Calculated properties

* Sr3IrN3 (P63/m), C substituting for N, 1 in 12: TM density of states within about 0.4 eV of the Fermi energy 0.604 states/eV per atom
* AuNi₄Ti (No. 216), neutral Ni_Ti, supercell of 24 atoms: r²SCAN+rVV10 density of states within about 0.4 eV of the Fermi energy 0.858 states/eV per atom, spin polarization P close to the Fermi level -35.40 %, cell spin magnetic moment 5.793 μ_B, maximum local spin moment 0.830 μ_B
* AgCa₂Si₃ (No. 69), As_Si (site 2 of 2), 1/12 substitution: DFT-HSE06 density of states within about 0.4 eV of the Fermi energy 0.194 states/eV per atom
* NbW3Se8 (Imm2), Fe substituting for W (site 1 of 2), 1 in 6: GFN1-xTB (tight binding) (remark: doubtful: it relaxed to a cell whose proportions differ from the given one's by over 8%) density of states within about 0.4 eV of the Fermi energy 0.253 states/eV per atom
* Mg₂S₃SeZn₂ (No. 123): DFT-r2SCAN density of states within about 0.4 eV of the Fermi energy 0.114 states/eV per atom, Hill shear modulus 52.12 GPa, aggregate Young's modulus Y (VRH) 129.4 GPa, C11 141.7 GPa, C12 50.35 GPa, C13 54.24 GPa
* FeN₃Sr₃ (No. 176), Y_Sr, 1/12 substitution: DFT-HSE06 density of states within about 0.4 eV of the Fermi energy 0.092 states/eV per atom, spin polarization P close to the Fermi level -53.29 %, cell spin magnetic moment 0.995 μ_B, maximum local spin moment 3.093 μ_B
* rocksalt chromium nitride, Hf_Cr, with 25% hafnium: DFT-HSE06 (remark: not the ground state) density of states within about 0.4 eV of the Fermi energy 0.156 states/eV per atom, spin polarization P close to the Fermi level 11.42 %, cell spin magnetic moment 8.726 μ_B, maximum local spin moment 2.695 μ_B
* Ca₂LiO₆Ru (No. 14): MGGAC density of states within about 0.4 eV of the Fermi energy 0.316 states/eV per atom, spin polarization P close to the Fermi level 89.71 %, maximum local spin moment 0.861 μ_B
* In₃Mg₄ (No. 176), Si_In, with 5.56% silicon: DFT-PBEsol density of states within about 0.4 eV of the Fermi energy 0.411 states/eV per atom
* C₂Si₁₁Sn₃ (No. 156), Ge_Sn (site 1 of 3), 1/9 substitution: DFT-PBEsol density of states within about 0.4 eV of the Fermi energy 0.136 states/eV per atom
* NbSe₆Te₂W₃ (No. 156), Bi_Te (site 1 of 2), 1/6 substitution: r²SCAN+rVV10 (remark: doubtful: the average over energy may be far from the value at the Fermi level itself, and can even change the other way) density of states within about 0.4 eV of the Fermi energy 0.399 states/eV per atom
* Hf₃MgN₄ (No. 221): rev-vdW-DF2 density of states within about 0.4 eV of the Fermi energy 0.174 states/eV per atom